DFT results

Rb2Ca2AsP (P4mm, #99); r2SCAN+rVV10; volume: 33.4 Å³ per atom
Ca3Bi5 (I-4m2); r2SCAN+rVV10; volume: 30.4 Å³ per atom
CaPd3S4 (Pm-3n); r2SCAN; volume: 18.5 Å³ per atom
FrRb3Na2Bi2 (P3m1, #156); r2SCAN+rVV10; volume: 44.2 Å³ per atom
TaCu2Zn (P4mm, #99); r2SCAN; volume: 13.6 Å³ per atom
Ag2AlAsSe4 (I-4); r2SCAN+rVV10; volume: 25.9 Å³ per atom
Y2Zr4Al3N3 (C2/c); r2SCAN; volume: 17.3 Å³ per atom
PbPaUS6 (P-31c, #163); r2SCAN+rVV10; volume: 27.4 Å³ per atom
TiCrAl6 (P4/mmm, #123); r2SCAN; volume: 15.2 Å³ per atom
Tl3PaPu3Se8 (R-3m, #166); r2SCAN+rVV10; volume: 31.6 Å³ per atom
C8H16B2CaN4 (Ccce); r2SCAN+rVV10; volume: 10.0 Å³ per atom
At3Cl2 (P1, #1); r2SCAN+rVV10; volume: 41.6 Å³ per atom